DFT results

According to HSE06, KNa2YBr3Cl3 [P1, no. 1] has a calculated density of 2.743 g cm⁻³, a mean nearest-neighbour distance of 2.766 Å, a unit-cell parameter a of 7.336 Å, a unit cell dimension b of 7.369 Å, a c-axis lattice parameter of 7.909 Å and an avg. distance from Cl to its 4 NNs of 2.925 Å.

According to DD-r²SCANH, SbFeO2F2 [C2/c] has a calculated widest band gap in the vicinity of the Fermi level of 2.349 eV, a calculated HOMO-LUMO energy gap ΔEHL of 2.349 eV and a largest single-site spin moment (m_max) of 4.194 μB.

At the optPBE-vdW level, CuInSn [F-43m, no. 216] shows an electronic density of states near the Fermi level (within about 0.4 eV) of 0.384 states/eV per atom.

According to PBEsol, Mo_Nb in Nb3S4 [P6_3/m, no. 176] (1 in 12) has a ΔE_sub of 0.95 eV.

According to r2SCAN, BeHg3Te4 [P-43m, no. 215] has a longitudinal wave velocity of the polycrystalline aggregate of 3.044 km/s, a transverse elastic wave velocity in the polycrystal of 1.556 km/s and a θD^el of 163.8 K.

At the r2SCAN level, Lu2HfIn5 [Cmmm, no. 65] shows a calculated band gap Eg of 0.00 eV.

At the BEEF-vdW level, NiIn6 [P4/mmm, no. 123] shows a calculated band gap Eg of 0.00 eV.

At the HISS level, the (100) surface plane of RbLi2F3 [Immm, no. 71] (5.8 Å film) shows an E_vac − E_VBM of 9.09 eV.